surface step CHCCHCCCH* + O* → CHCCCHCC* + OH* on the (10-11) face of ruthenium
functional: optB88-vdW//rev-vdW-DF2
remark: the same calculation in rev-vdW-DF2 missed its lab check
activation barrier from the separately adsorbed reactants: 1.60 eV